Co5Ni3Pd2 in Amm2; EAM (force field); minimum optical phonon frequency ω_min at the Γ point (imaginary modes negative): 57.62 1/cm
cubic ordered FeMn2In0.75Ga0.25 in Pm-3m; MACE-MPA-0 (machine-learned potential); minimum optical phonon frequency ω_min at the Γ point (imaginary modes negative): 37.44 1/cm
monoclinic ordered Sn0.5Ge0.5As0.75P0.25 in C2; MACE-MPA-0 (machine-learned potential); minimum optical phonon frequency ω_min at the Γ point (imaginary modes negative): 29.81 1/cm
tetragonal BaYAlO4 in I4mm; r²SCAN; minimum optical phonon frequency ω_min at the Γ point (imaginary modes negative): 100.2 1/cm
tetragonal ordered Mg0.25Zn0.75Pd in P4/mmm; GGA-PBEsol; minimum optical phonon frequency ω_min at the Γ point (imaginary modes negative): 107.5 1/cm
tetragonal Au4Si3Sb in I4/mmm; PET-OMat-S (machine-learned potential); minimum optical phonon frequency ω_min at the Γ point (imaginary modes negative): -28.09 1/cm
V3Cr3Sb2 in R32; SevenNet-l3i5 (machine-learned potential); minimum optical phonon frequency ω_min at the Γ point (imaginary modes negative): 119.5 1/cm
tetragonal Y2Pt5Si2 in P4/mmm; PET-OMat-S (machine-learned potential); minimum optical phonon frequency ω_min at the Γ point (imaginary modes negative): 67.54 1/cm
Ba6Bi3O2 in I4/mmm; GGA-PBEsol; minimum optical phonon frequency ω_min at the Γ point (imaginary modes negative): 25.75 1/cm
tetragonal Pb4ZnS5 in I4; GGA-PBEsol; minimum optical phonon frequency ω_min at the Γ point (imaginary modes negative): -31.09 1/cm
hexagonal Nb5Ge in P-62m; MACE-MPA-0 (machine-learned potential); minimum optical phonon frequency ω_min at the Γ point (imaginary modes negative): -32.59 1/cm
monoclinic Pd3IrGe4 in C2/m; GGA-PBEsol; minimum optical phonon frequency ω_min at the Γ point (imaginary modes negative): 49.92 1/cm